Calculated properties

| Formula | System | Method | Remark | Lowest-energy charge state with the Fermi level at the GaAs valence band edge [e] | Stable charge q at the GaAs conduction-band edge Fermi level position [e] |
|---|---|---|---|---|---|
| H_i near Al<sub>2</sub>O<sub>3</sub>/As-terminated GaAs(001) | 2.4 Å into the GaAs from interface 2, the lower As-terminated (001) face of GaAs against Al2O3, bonded to 1 As at charge +1, bonded to 1 Ga at charge -1 | r2SCAN | one site in one model; shallow levels aren't counted; its depth differs with its charge | 1 | -1 |